| Formula | Symmetry | System | Method | Defect formation energy [eV] |
|---|---|---|---|---|
| MnNb3Se6 | P6322 | neutral Se vacancy, Se-rich | r²SCAN+rVV10 | 3.57 |
| Nb4AlC3 (niobium aluminum carbide) | P63/mmc, #194 | neutral aluminum vacancy (VAl), Al-rich | r²SCAN | 2.18 |